Computed values

According to r2SCAN meta-GGA, orthorhombic CaGeO3 perovskite (ε_biax = -1.5% in the (100) plane) has a longest Ca bond length in the first coordination shell of 2.565 angstrom and a (100) out-of-plane strain of 1.098 %.
According to HSE06 hybrid DFT, Ca2N4SnZr (P2/m) (P = 2 GPa) has a longest Ca bond length in the first coordination shell of 2.486 angstrom and a change in cell volume of -1.170 %.
According to HSE06 hybrid DFT, Ca3O6W (P2_1/c) (ε_biax = -1.2% in the (100) plane) has a longest Ca bond length in the first coordination shell of 2.714 angstrom and a (100) out-of-plane strain of 0.924 %.
At the r2SCAN meta-GGA level, Ca2NiPtGa (Imm2) (at 3 GPa) shows a longest Ca bond length in the first coordination shell of 3.514 angstrom and a change in cell volume of -3.637 %.
At the r2SCAN meta-GGA level, CaO2 (Immm) (at 2.5 GPa) shows a longest Ca bond length in the first coordination shell of 2.395 angstrom and a change in cell volume of -2.279 %.
At the r2SCAN meta-GGA level, CaGe4O9 (C2) (ε_biax = +1% in the (010) plane) shows a longest Ca bond length in the first coordination shell of 2.594 angstrom and a (010) out-of-plane strain of -0.930 %.
At the r2SCAN meta-GGA level, titanite-type CaGe2O5 (C2/c) (-1% biaxial strain in the (001) plane) shows a longest Ca bond length in the first coordination shell of 2.509 angstrom and a (001) out-of-plane strain of 0.634 %.
According to r2SCAN meta-GGA, Ca4LaB3O10 (Cm) (at 2.5 GPa) has a longest Ca bond length in the first coordination shell of 2.733 angstrom and a change in cell volume of -2.284 %.
According to r2SCAN meta-GGA, Ca2GaIrRuSi (Pmm2) has a longest Ca bond length in the first coordination shell of 3.538 angstrom.
At the r2SCAN meta-GGA level, ordered Ba0.5Ca0.5Mo2O4 (Amm2) (uniaxially strained by +2.4% along [001]) shows a longest Ca bond length in the first coordination shell of 2.598 angstrom.
At the HSE06 hybrid DFT level, Br3CaK (Cmcm) (ε_biax = -1.5% in the (001) plane) shows a longest Ca bond length in the first coordination shell of 2.907 angstrom and a (001) out-of-plane strain of 0.927 %.
At the r2SCAN meta-GGA level, Ca2MgPd2 (Immm) (ε_biax = +1.6% in the (001) plane) shows a longest Ca bond length in the first coordination shell of 3.817 angstrom and a (001) out-of-plane strain of -1.436 %.